DFT results

Task: estimate the r2SCAN result for an In atom (bonded to 5 O; 3.69 Å from the defect) at an O vacancy (charge 0; the missing O was bonded to 2 In and 2 Zn; nearest metals Zn at 1.4 Å, Zn at 1.5 Å, In at 2.4 Å, In at 2.6 Å and Zn at 3.6 Å) in a-InGaZnO (In:Ga:Zn = 3:1:1) (remark: not checked against measurements; a learned potential made the glass; with the core hole its sign may differ).
Answer: initial-state In 1s binding-energy shift (relative to its element's mean in the defect-free film) 0.03 eV and initial-state In 1s binding-energy shift (relative to the same atom without the defect) 0.01 eV

Task: estimate the transition-state theory on r²SCAN+rVV10 result for a single Pt atom adsorbed at a close-packed step of Al(100) (remark: this method missed its lab check on barriers; the prefactor is assumed, and may be tenfold off; only a scale, as the barrier is under 3 kT).
Answer: rate per path of hopping on the terrace (25 °C) 2e+12 s⁻¹, rate per path of hopping on the terrace (100 °C) 2.2e+12 s⁻¹, rate per path of hopping on the terrace (250 °C) 2.4e+12 s⁻¹ and rate per path of hopping on the terrace (400 °C) 2.6e+12 s⁻¹

Task: estimate the HSE06 result for a defect pair of Si on the Y site and N on the O site (Si$_\text{Y}$–N$_\text{O}$) in C-type yttria (charge -1, spin 1/2, on the Y site with 6 O at a mean 2.28 Å, about C1 symmetry, nucleus: O with 4 Y at 2.22 to 2.38 Å, 2.38 Å from the atom with the most spin) (remark: this charge is never the stable one).
Answer: principal ¹⁷O hyperfine value (smallest in size) -14.2 MHz, principal ¹⁷O hyperfine value (middle in size) -14.7 MHz, principal ¹⁷O hyperfine value (largest in size) -23.8 MHz and core-polarization part of the isotropic ¹⁷O hyperfine coupling 1.97 MHz

Task: estimate the r²SCAN+rVV10 result for interstitial hydrogen near the interface between amorphous Al$_{2}$O$_{3}$ and monolayer MoS$_{2}$ (2.4 Å into the amorphous Al2O3 from interface 1, bonded to 1 O at charge +1, bonded to 1 H at charge -1) (remark: one site in one model; the defect moves or rebonds away from this site; its depth differs with its charge; the same calculation in HSE06 missed its lab check).
Answer: effective correlation energy U (charge 0) -3.10 eV

Q: What does r²SCAN+rVV10//rev-vdW-DF2 give for HCO/Ru(0001) precovered with cod at a density of 1.3 nm⁻² (1.59 nm² cell, cod: 1,5-cyclooctadiene) (remark: the same calculation in rev-vdW-DF2 missed its lab check on clean surfaces)?
A: The formation energy (against CH4(g), H2O(g) and H2(g)) is 1.26 eV.

Task: estimate the HSE06 (relaxed in HSE06) result for Cl_O in amorphous In-Ga-Zn-O (In:Ga:Zn = 2:2:1) (remark: a learned potential made the glass; not checked against measurements; a lower hop is often missed; one hop doesn't show how mobile it is; the sites that gave a value needn't be typical).
Answer: standard deviation over sites of the lowest single-hop barrier (charge +1, Cl moves to another place) 0.49 eV

Task: estimate the HSE06 result for W on Ge's site in rutile GeO2 (P42/mnm) (charge +1, spin 1/2, about D2h symmetry, nucleus: W with 6 O at 1.92 to 1.94 Å, part of the defect and with the most spin).
Answer: net spin on the atom (in its Voronoi cell) 0.751 electrons, net s spin on the atom (in its PAW sphere) 0.067 electrons, net p spin on the atom (in its PAW sphere) 0.002 electrons, net d spin on the atom (in its PAW sphere) 0.747 electrons and net f spin on the atom (in its PAW sphere) 0.001 electrons

Task: estimate the ωB97M-V/SMD//B3LYP-D4 result for the fourth transition state in the aqueous cleavage of the Si-N bond of Si(NH2)2(OH)-N(SiH3)2 (a cluster model of silicon nitride) by F⁻ with NH4⁺ (3 further explicit waters, etchant at 1 mol/L, its parts already together, associative path; at this point: 2 H transfers).
Answer: Si-N Wiberg bond order (bond to the leaving group) 0.40, intrinsic atomic orbital charge on the central Si 1.79 e and intrinsic atomic orbital charge on the leaving N -1.11 e

Task: estimate the LC-ωPBE-D3(BJ)/SMD//B3LYP-D4 result for scission of the In-O bond of In(OH)$_{2}$(H$_{2}$O)-OGa(OH)$_{2}$(H$_{2}$O) by HF in aqueous medium, with In(OH)$_{2}$(H$_{2}$O)-OGa(OH)$_{2}$(H$_{2}$O) a cluster model of an oxide of In, Ga, Zn or Sn such as IGZO or ITO (3 further explicit waters, etchant at 1 mol/L, a path on which the metal first binds the new group) (remark: this method missed its lab check; includes the metal's uptake of water; the metal may hold too few waters; forms with a further bridge, which can be much lower, were left out).
Answer: Gibbs energy of the product complex relative to the separated reactants (25 °C) -59.7 kJ/mol

Q: What does r²SCAN+rVV10 give for the reaction Ge-Ge + H2S → Ge-SH + H-Ge of one molecule with one Ge-Ge bond in GeSe (amorphous) (at one 2.59 Å bond picked for a low transition state, with the attacked Ge bonded to 3 Se and 1 Ge, and the leaving Ge to 2 Se and 2 Ge at angles of 95°, 100° and 168° to the bond, before the molecule comes) (remark: a learned potential made the glass)?
A: The Bader charge of the attacked Ge is 0.68 e and the Bader charge of the leaving Ge is 0.55 e.

Task: estimate the HSE06 result for Cu on the Ti site (Cu$_\text{Ti}$) in anatase (titania) (net spin 5 μB at charge +2 and 4 μB at charge +1) (remark: the same atoms are lower as another defect; such values missed their lab check).
Answer: effective phonon energy (charge +2, along the +2/+1 configuration coordinate) 34 meV, relaxation energy (charge +1, from the geometry of charge +2) 1.03 eV, Huang Rhys factor (charge +1, from the geometry of charge +2) 24, effective phonon energy (charge +1, along the +2/+1 configuration coordinate) 36 meV and emission width at 0 K (electron capture at charge +2) 0.50 eV

Q: What does r²SCAN+rVV10 give for the band of the O-H stretch of weakly hydrogen-bonded OH bonded to Si (one mode per cell) at the reacting site after the step O-Hf(OMe)3* + H2S → O-Hf(OMe)2(SH)* + MeOH (earlier: Hf(OMe)4 monomer binds at O-H and loses OMe as MeOH) on α-cristobalite SiO2(101) with 4.9 single silanols per nm² (1.6 nm² cell) (remark: the product may have lower forms)?
A: The mean length of the stretching bonds is 0.969 Å, the Cartesian force constant between the bond's two atoms (along the bond) is 45.8 eV/Å² and the hydrogen-bond length from H to S is 2.47 Å.